Calculated properties

r²SCAN+rVV10 run on α-cristobalite SiO2(101) with 4.9 single silanols per nm², band of the bend of OH bonded to Hf (mixed with the Hf-O stretch of OH bonded to Hf; torsion of OH bonded to Si; the lower in wavenumber of 2 such; one mode per cell) at the reacting site before the step O-HfCl(OH)2* + H2O → O-Hf(OH)3* + HCl (earlier: HfCl4 binds at O-H and loses Cl as HCl, then H2O replaces the grafted group's Cl with OH, releasing HCl (twice)), 1.6 nm² cell (remark: such values missed their lab check in r2SCAN+rVV10) finished: vibrational frequency in the harmonic approximation = 512 cm-1, harmonic vibrational frequency upon H-to-D isotopic substitution = 400 cm-1
HSE06 on r²SCAN+rVV10 geometries run on zinc blende AlN with Li on 4.17% of the cation sites and Si on 8.33% of the cation sites, stress-free, one quasi-random Al42Si4Li2N48 cell (remark: not checked against measurements) finished: ΔEv relative to wurtzite (anion alignment) = 0.18 eV, conduction-band offset relative to the wurtzite phase, aligned at the anions = -1.41 eV
RPBE//rev-vdW-DF2 run on conversion of gaseous W(CH3)6 + NH3 into solid W and gaseous HCN + 5 CH4 (remark: this method missed its lab check, putting depositions too far uphill) finished: reaction energy without zero-point or thermal corrections = -4.61 eV, free energy change of the reaction at 200 °C, 1 bar of each gas = -7.22 eV, free energy change of the reaction at 300 °C, 1 bar of each gas = -7.73 eV, free energy change of the reaction at 400 °C, 1 bar of each gas = -8.23 eV
DD-PBE0 on HSE06 geometries run on zinc-blende GaP (F-43m), Ge on P's site, charge 0, spin 1/2, about C1 symmetry, nucleus: Ge with 4 Ga at 2.38 to 2.52 Å, part of the defect and with the most spin (remark: sensitive to the k-mesh) finished: atomic spin population (Voronoi partitioning) = 0.217 electrons
PBEsol + Landauer transport run on Ta at the Σ11 STGB (boundary plane (332), tilt axis [1-10]) in fcc Cu, on Cu sites, solute coverage 0.83 atoms/nm² (remark: the same calculation in r2SCAN missed its lab check on pure metals' clean boundaries; may not be converged) finished: excess specific resistance relative to the clean boundary = 0.151 fΩ m², RA = 0.333 fΩ m², electron reflection coefficient R (mean) = 27.2 %, specific Landauer conductance (per unit area) = 0.8168 ×10¹⁵ S/m²
r²SCAN with HSE06 band edges run on ordered PbZr0.5Ti0.5O3 (R3m, #160), Pt dopant on a Pb site, lattice site of multiplicity 3 and Wyckoff letter a, bonded to 9 O, bond lengths averaging 2.77 Å (remark: spin-orbit coupling matters here, and is left out; less sure for a partly filled d or f shell; the host's gap is unsure) finished: (2+/0) thermodynamic transition level above the valence band edge = 0.80 eV, (2+/0) thermodynamic transition level below the conduction band edge = 3.08 eV
PBEsol on rescaled r²SCAN geometries run on VSi2 (P6222), free-standing 0.95 nm diameter [0001] nanowire, 36 atoms per repeat, as V12Si24, 300 K, current along the wire (remark: not checked against measurements) finished: ballistic conductance Gb = 2.29 G₀, Sharvin conductance per unit area = 0.250 ×10¹⁵ S/m², bulk-normalized ballistic conductance per area = 0.573, fraction of bulk conductivity at the same constant scattering time = 0.192, relative contribution of the majority spin channel to the total ballistic conductance = 53 %
rev-vdW-DF2 run on OH/H-terminated AlN(10-10) (one OH on each surface Al, one H on each surface N), band of the O-H stretch of weakly hydrogen-bonded OH bonded to Al and Mo (one mode per cell) at the reacting site after the step O-H* + MoO2Cl2 → O-MoO2Cl* + HCl, cell area 0.9 nm² (remark: the product may have lower forms) finished: vibrational frequency in the harmonic approximation = 3555 cm-1
r²SCAN ΔSCF on r²SCAN+rVV10 geometries run on bare θ-TaN(0001), ending in Ta, N atom (in C4H12NSi; bonded to 2 C and Si, and to Ta of the surface) of reacted SiMe3(NMe2) (split into C4H12NSi (on Ta), CH2 (on Ta) and H (on Ta)), surface concentration Γ = 1.12 nm⁻² (remark: its lab check passed, but had no case like this; the surface is metastable, as it has a lower form; other products may be lower) finished: N 1s binding energy (referenced to the Fermi level, calibrated to one measured line) = 399.03 eV, N 1s BE shift from the substrate signal = 1.12 eV, N 1s BE shift from the substrate line (initial-state part only) = 0.33 eV, ΔBE_final(N 1s) vs. substrate peak = 0.79 eV
r²SCAN+rVV10 run on GaN (0001) slab carrying 0.75 F per top Ga, ligand transfer F* + SiCl2(CH3)2 → Cl* + SiFCl(CH3)2, which hands Cl to a top Ga atom (originally bonded to 3 N and 3 F), 1.40 nm² surface cell (remark: other bonds change too; the polar slab has an unscreened field) finished: r(Cl-Ga) at the TS, bond formed = 2.25 Å, r(Si-F) at the TS, bond formed = 2.04 Å, Si-Cl separation at the saddle point (bond broken in the reaction) = 2.54 Å, lower bound on the magnitude of the transition-state imaginary frequency = 86 cm-1
HSE06 ΔSCF on r²SCAN+rVV10 geometries run on clean m-HfO2(-111), C atom (bonded to 3 H and C; one of 4 alike) of intact adsorbed Si(OEt)4, surface concentration Γ = 0.76 nm⁻² (remark: its lab check passed, but had no case like this) finished: C 1s binding energy (referenced to the vacuum level of the adsorbate-free surface, calibrated to one measured line) = 290.47 eV
rev-vdW-DF2 run on *CH3NHCH → *CH3NHC + *H on the Co/Si-terminated CoSi2(110) facet finished: dTS(C-H), breaking bond = 1.57 Å, modulus of the imaginary harmonic frequency of the transition structure on a rigid slab = 665 cm-1, net atomic Bader charges summed over the adsorbate in the transition state = -0.55 e, ΔE_ZPE‡ for the forward reaction = -0.16 eV
HSE06 ΔSCF on r²SCAN+rVV10 geometries run on bare rutile TiO2(110), Cl atom (in ClMoO2; bonded to Mo) of reacted MoO2Cl2 (split into ClMoO2 (on O and Ti) and Cl (on Ti)), coverage 0.87 per nm² (remark: its lab check passed, but had no case like this; other products may be lower) finished: Cl 2p3/2 binding energy (referenced to the vacuum level of the adsorbate-free surface, calibrated to one measured line) = 205.58 eV
PBEsol run on Rh adatom on Pd(111) finished: shortest interatomic distance to Pd at the top of the lowest hopping barrier = 2.41 Å, adatom height at the transition state of the easiest hop, relative to the clean surface's outermost atom = 1.77 Å, net atomic charge from Bader analysis at the saddle of the easiest hop = 0.13 e, magnitude of the adatom's Hirshfeld magnetic moment (spin only) at the easiest hop's transition state = 1.22 μB
r2SCAN run on Si substituting for Al at the coincidence interface of RuAl(110) with O-terminated α-quartz SiO2(0001), substituting on the most compressed Al site, one solute atom per 1.26 nm², matched at 10:6 surface cells, rotated by 0°, SiO2 strained by 1.1% and -1% (remark: not checked against measurements; an idealized interface, with no sites tried inside the SiO2; the partner has distorted; may not be fully relaxed; the host has moments that may be an artifact; the interface was relaxed in a higher electronic state) finished: impurity segregation energy with respect to a substitutional lattice site in bulk RuAl (negative if bound) = 1.45 eV
ωB97M-V//r²SCAN+rVV10 run on ZnF2(110) with one added ZnF2 unit, ligand transfer F* + AlCl(CH3)2 → Cl* + AlF(CH3)2, which hands Cl to the added Zn atom (originally bonded to 5 F), 1.65 nm² surface cell (remark: not checked against measurements; the product has a lower form) finished: ΔE_rxn (separated reactants → separated products) = -0.30 eV, energy of the desorbed gaseous product relative to its adsorbed state = 2.13 eV
r²SCAN+rVV10 run on a single N adatom on bare WC(0001), ending in W finished: shortest interatomic distance to W at the top of the lowest hopping barrier = 1.89 Å, adatom height at the transition state of the easiest hop, relative to the clean surface's outermost atom = 1.23 Å, net atomic charge from Bader analysis at the saddle of the easiest hop = -1.37 e, magnitude of the adatom's Hirshfeld magnetic moment (spin only) at the easiest hop's transition state = 0.00 μB
r2SCAN run on amorphous Ga-Zn oxide (Ga:Zn = 2:1), Ga atom (bonded to 4 O; 3.74 Å from the defect) at an O vacancy (charge 0; the missing O was bonded to 2 Ga and 1 Zn; nearest metals Ga at 1.5 Å, Ga at 1.6 Å, Zn at 3.3 Å, Ga at 3.3 Å and Ga at 3.5 Å) (remark: not checked against measurements; a learned potential made the glass; with the core hole its sign may differ) finished: Ga 1s XPS binding energy shift (initial-state approximation) referenced to the mean of all Ga sites in the defect-free film = -0.08 eV, Ga 1s binding energy shift in the initial-state approximation, relative to the same atom without the defect = -0.27 eV
optB88-vdW on rev-vdW-DF2 geometries run on clean TiC(100), ordered monolayer of the thiol C12H26S (R-SH → RS* + ½ H2, R = dodecyl) (remark: not checked against measurements; a small difference, which magnifies errors) finished: reaction energy ΔEr per molecule inserted into the monolayer (from 3.57 to 4.29 molecules/nm², negative if downhill) = -1.3 eV, reaction energy ΔEr per molecule inserted into the monolayer (from 4.29 to 5.36 molecules/nm², negative if downhill) = -1.6 eV
r²SCAN on PBEsol geometries run on Ru2Al3 (I4/mmm, #139), site-exchange disorder, long-range order parameter S = 0.00 (S = 1 fully ordered, S = 0 fully random), ferromagnetic starting moments (remark: the lattice partly rebuilt itself on relaxing; a cell changed shape, which a film might not allow; this functional tends to overestimate metals' moments; relaxed without spin) finished: mean absolute local magnetic moment = 0.01 μB, maximum absolute atomic magnetic moment = 0.28 μB
r²SCAN+rVV10 run on one Sr adatom on free-standing monolayer 1T-PtSe2 with one Pt vacancy, most stable binding configuration (remark: the atom pulls one of the sheet's from its place; a much deeper state that heals the lattice may be missing; a lower state that displaces an atom of the sheet isn't counted) finished: z − z_mid, with z_mid the mid-plane of the sheet = -1.23 Å, net atomic charge of Sr from Bader analysis = 1.51 e, site-projected moment of Sr (Hirshfeld scheme) = 0.00 μB, total magnetic moment = 0.0 μB, shortest strontium–selenium distance = 3.00 Å, shortest strontium–platinum distance = 3.20 Å
HSE06 on r²SCAN geometries run on non-crystalline In–Ga–Zn oxide with [In]:[Ga]:[Zn] = 1:1:4, O atom (bonded to 4 Zn; 3.03 Å from the defect) at an O vacancy (charge 0; the missing O was bonded to 4 Zn; nearest metals Zn at 1.6 Å, Zn at 1.7 Å, Zn at 1.8 Å, Zn at 1.8 Å and Ga at 3.5 Å) (remark: such values missed their lab check; a learned potential made the glass) finished: ¹⁷O C_Q = 3.35 MHz
r²SCAN ΔSCF on r²SCAN+rVV10 geometries run on O-covered Ir(111) (0.25 ML, fcc sites, 2×2), Br atom (bonded to Si) of intact adsorbed SiBr4, surface concentration Γ = 0.98 nm⁻² (remark: its lab check passed, but had no case like this; at best metastable, as a reacted form is lower) finished: Br 3d5/2 binding energy (referenced to the Fermi level, calibrated to one measured line) = 68.91 eV
RPBE run on H diffusion along the Σ7 (21-30)[0001] symmetric tilt grain boundary in hcp Ru (remark: the same calculation in r2SCAN missed its lab check) finished: substitutional H energy relative to the most stable H site there = 0.96 eV, relative stability of the H interstitial (energy above the lowest-energy H state there) = 0.00 eV
HISS run on N on O's site near the interface of SiO2 on Si(001), 0.5 Å into the amorphous SiO2 from interface 2, at a site bonded to 2 Si, Fermi level at the VBM of Si, against N2 molecules and O2 molecules (remark: one site in one model; not checked against measurements) finished: formation energy, charge state 0 = 4.84 eV, formation energy, charge state -1 = 5.03 eV
r²SCAN ΔSCF on r²SCAN+rVV10 geometries run on pristine Pt(111), C atom (in C6H18HfN3; bonded to 3 H and N; one of 6 alike) of the adsorbed product of the step Hf(NMe2)4 → Hf(NMe2)3* + NMe2*, surface concentration Γ = 0.94 nm⁻² (remark: not checked against measurements; the program warned about the relaxation's electronic state; the product may have lower forms) finished: initial-state part of the C 1s shift (relative to C bonded to 3 H and N in gaseous Hf(NMe2)4, a mean over 8 such atoms, after adding the adsorbate-free surface's work function) = 1.88 eV
rev-vdW-DF2//r²SCAN+rVV10 run on H-terminated Si0.75Ge0.25(001)-(2×1) apart from the reaction site, reaction Ge2H6(g) → GeH3* + GeH3* (dissociative adsorption) at the two atoms of one dimer (bare Si and bare Si), 2.41 nm² surface cell (remark: not checked against measurements; one random arrangement of the alloy) finished: energy of adsorption before reaction, with negative values for bound states = -0.51 eV, reaction energy at the most stable site found, from separated reactants to product = -2.45 eV
optB88-vdW//rev-vdW-DF2 run on decomposition of surface-bound CH3OH to surface-bound CH2OH and H on Mo(321) with 9.0 coadsorbed CO per nm², surface cell area 1.11 nm² (remark: the same calculation in rev-vdW-DF2 missed its lab check on clean surfaces' barriers; the layer has a lower arrangement that the search missed; the search may have missed a lower arrangement of the layer; any barrier to entering the layer is left out) finished: ETS relative to the gas-phase reactant = 0.25 eV
r2SCAN run on TiSi2 (Fddd), added Nb atom, having taken the site of one Ti, which it pushed off finished: q_Bader(Nb) = 0.87 e, local magnetic moment on Nb = 0 μB, relaxation volume = 24.4 Å3, closest Nb-Si contact = 2.57 Å, closest Nb-Ti contact = 3.19 Å
rev-vdW-DF2//r²SCAN+rVV10 run on NH2/NH-terminated β-Si3N4(0001) (6.0 and 6.0 nm⁻², respectively), reaction N-WF3(NH2)2* + NH3 → N-WF2(NH2)3* + HF (co-reactant's ligand exchange; following N-H* + WF6 → N-WF5* + HF and then N-WF5* + NH3 → N-WF4(NH2)* + HF and then N-WF4(NH2)* + NH3 → N-WF3(NH2)2* + HF; the grafted W is bonded to one N of the surface; one surface proton has also moved), 1.50 nm² supercell (remark: r2SCAN+rVV10 missed its lab check on barriers; a higher saddle may lie on the way) finished: transition state energy ETS referenced to the non-interacting reactants = 0.37 eV, reverse reaction barrier, measured from an intermediate = 0.63 eV
LC-ωPBE-D3(BJ)/SMD//B3LYP-D4 run on the aqueous oxidation of the Si-H bond of SiH2(OH)-H by peracetic acid, 3 further explicit waters, etchant at 1 mol/L, multistep oxidation (remark: this method missed its lab check; in ωB97M-V/SMD it lies below a neighboring minimum, so is no barrier from that side) finished: G(TS2, 2 H transfers) − G(separated reactants) at 25 °C = 61.2 kJ mol⁻¹
r2SCAN run on non-crystalline In-Ga oxide of metal composition In:Ga = 2:1, Ga atom (bonded to 6 O; 3.50 Å from the defect) at an O vacancy holding one H (charge +1; as H on metal; the missing O was bonded to 2 In and 2 Ga; nearest metals Ga at 1.8 Å, Ga at 2.6 Å, In at 2.7 Å, Ga at 3.5 Å and Ga at 3.5 Å) (remark: such values missed their lab check; a learned potential made the glass; includes a lasting rearrangement of the glass) finished: ⁷¹Ga NMR quadrupolar coupling parameter C_Q = -8.7 MHz, quadrupolar asymmetry parameter ηQ = 0.23